First-principles data

V3GaC [Cmcm] by r²SCAN+DMFT at 600 K with a fixed double counting, paramagnetic → gap in the paramagnetic DMFT spectral function 0.0 eV, effective mass enhancement from dynamical mean-field theory 1.24, DMFT electronic specific heat coefficient per formula unit 7.1 mJ/(mol K²), largest unscreened (instantaneous) local moment along one axis within DMFT 1.80 μ_B, maximum single-axis long-lived local moment of the paramagnetic phase from DMFT 0.12 μ_B
Li2CoN [Immm], double counting: fixed, bands: r2scan, kelvin: 600 by r²SCAN+DMFT at 600 K with a fixed double counting, paramagnetic → gap in the paramagnetic DMFT spectral function 0.0 eV, maximum single-axis long-lived local moment of the paramagnetic phase from DMFT 0.49 μ_B, largest unscreened (instantaneous) local moment along one axis within DMFT 1.51 μ_B
BaFe4Ge6Ru2Sr2 [I4/mmm], double counting: fixed, bands: r2scan, kelvin: 600 by r²SCAN+DMFT at 600 K with a fixed double counting, paramagnetic → gap in the paramagnetic DMFT spectral function 0.0 eV, maximum single-axis long-lived local moment of the paramagnetic phase from DMFT 1.23 μ_B, largest unscreened (instantaneous) local moment along one axis within DMFT 2.11 μ_B
MnCr2VTe6 [R-3], double counting: fixed, kelvin: 600 by r²SCAN+DMFT at 600 K with a fixed double counting, paramagnetic → gap in the paramagnetic DMFT spectral function 0.0 eV, maximum single-axis long-lived local moment of the paramagnetic phase from DMFT 3.78 μ_B, largest unscreened (instantaneous) local moment along one axis within DMFT 3.92 μ_B